Calculated properties

cesium tin bromide CsSn2Br5 (No. 140) by r2SCAN+rVV10 -> bulk over shear modulus 1.56, longitudinal sound speed 2.39 km/s, transverse sound speed 1.40 km/s, mean sound speed 1.55 km/s, Debye temperature 143 K, minimum lattice thermal conductivity 0.28 W/(m K)
SrMnGaP (P4/nmm) by r2SCAN+rVV10 (remark: metallic, and in good metals electrons carry most of the heat) -> bulk over shear modulus 2.66, longitudinal sound speed 4.08 km/s, transverse sound speed 2.04 km/s, mean sound speed 2.29 km/s, Debye temperature 243 K, minimum lattice thermal conductivity 0.58 W/(m K)